DFT results

DFT-r2SCAN gives CaNiSnN₂ (No. 11) (remark: the magnetic order is undecided) a largest atomic moment of 0.61 μB, a magnetisation of 0.06 T, a size of the spin polarisation at Fermi level of 45 % and a lead of parallel spins over the best other order of 0.0 meV per magnetic atom.

DFT-r2SCAN gives In2Ti2O7 (C2/m) a shear modulus of 46 GPa and a Young's modulus of 124 GPa.

DFT-r2SCAN predicts that Co₂BeSi (No. 225) has a shear modulus of 137 GPa and a Young's modulus of 346 GPa.

r2SCAN+rVV10 gives Ag3ScZrTe5 (C2/m) a density of 6.89 g/cm³, an energy above competing phases of 106 meV/atom and a cohesive energy of 3.83 eV/atom.

DFT-r2SCAN gives CrAgGe₂ (No. 25) a largest atomic moment of 3.01 μB, a magnetisation of 0.00 T and a size of the spin polarisation at Fermi level of 3 %.

DFT-r2SCAN predicts that Cu₂ZnSiSeS₃ (No. 8) has a net moment of 0.00 μB per atom.

r2SCAN+U predicts that FeRhO₃ (No. 194) has a gain of the lowest order found, collinear or not, over the try's own of 17.9 meV per magnetic atom, a gain of a non-collinear order with the crystal held of 22.4 meV per magnetic atom, an angle between the nearest spins that lie on no one line of 120 °, a gain of a non-collinear order over the lowest collinear one of 17.9 meV per magnetic atom, a gain of a non-coplanar order over the lowest flat or collinear one of 0.0 meV per magnetic atom and a lead of the lowest order, collinear or not, over parallel spins of 282 meV per magnetic atom.

DFT-r2SCAN predicts that Ti₂Mo₂C₃ (No. 12) has an energy of formation of -0.62 eV per atom.

DFT-r2SCAN predicts that the Ni₅AlP (001) surface (No. 123) (without spin polarization) has a work function of 5.32 eV.

DFT-r2SCAN gives Sr2Al2Se5 (C2/c) a density of 4.10 g/cm³ and a cohesive energy of 4.22 eV/atom.

DFT-r2SCAN gives ZrNiP2 (P4/nmm) a density of 6.07 g/cm³, an energy above competing phases of 26 meV/atom, a cohesive energy of 5.30 eV/atom and a states at Fermi level of 0.26 per eV per atom.

DFT-r2SCAN predicts that NaMn₂P₂ (No. 139) has a shear modulus of 33 GPa and a Young's modulus of 75 GPa.

r2SCAN+rVV10 gives BiMgVO5 (P21/c) a density of 5.52 g/cm³, an energy above competing phases of -11 meV/atom and a cohesive energy of 5.34 eV/atom. When it is measured, the density is 5.455 g/cm³ (powder, calculated from X-ray cell, X-ray diffraction).

r2SCAN+DMFT at 600 K, paramagnetic gives Mo(N₃)₂ (No. 164) (double counting: following, bands: r2scan, kelvin: 600) a paramagnet's gap by DMFT of 0.0 eV, a mass enhancement by DMFT of 1.13, an electronic heat capacity coefficient γ by DMFT, per formula unit of 5.8 mJ/(mol K²), a paramagnet's largest lasting local moment along one axis by DMFT of 0.16 μB and a largest instantaneous local moment along one axis by DMFT of 1.59 μB.

DFT-r2SCAN predicts that the WCoBe (123) surface (No. 74) has a surface energy of 3.39 J/m².

DFT-r2SCAN gives Mn₆O₆TeF₆ (No. 148) a gain of a spin spiral over the lowest collinear order of 0.5 meV per magnetic atom, a twist of the spin spiral of 207 ° per nm and a period of the spin spiral of 17 Å.

r2SCAN+rVV10 predicts that Mn2PtTe (I4/mmm) has a calculated band gap of 0.00 eV.

r2SCAN+rVV10 gives Cs₄Cu₃AuTe₁₄Se₂ (No. 1) a shear modulus of 11 GPa and a Young's modulus of 28 GPa.

r2SCAN+rVV10 predicts that ordered In₀.₂₅Ga₀.₇₅Sb (No. 5) has a density of 5.64 g/cm³, an energy above competing phases of 5 meV/atom and a cohesive energy of 3.07 eV/atom.

DFT-r2SCAN predicts that Ga₂SiO₃ (No. 4) has an energy of formation of -2.02 eV per atom.

r2SCAN+rVV10 predicts that Ta3Te5 (C2/m) has an energy of formation of -0.41 eV per atom.

r2SCAN+rVV10 predicts that AcMgAgSb₂ (No. 156) has a net moment of 0.00 μB per atom.

DFT-r2SCAN predicts that niobium(III) oxide (No. 15) (element: Li) has a mean binding energy of Li in the voids of 0.53 eV, a mean voltage on filling with Li of 0.53 V, a swelling on filling with Li of 4.0 %, a Li atoms taken up per formula unit of 1 and an energy above rivals once filled with Li of 363 meV per atom.

DFT-r2SCAN predicts that the defect chalcopyrite zinc aluminum selenide (101) surface has a surface energy of 0.63 J/m².